[optB88-vdW] CoIr3 in P-6m2, no. 187: net moment = 0.44 μB per atom
[DFT-r2SCAN] AlGd, slab model of the (110) surface, ~8 Å thick, outermost Al replaced by Mg: net moment = 4.05 μB per atom
[DFT-PBEsol] Cr3Ru in P4/mmm: net moment = 0.21 μB per atom
[vdW-DF] NiF3 in R-3, no. 148: net moment = 0.25 μB per atom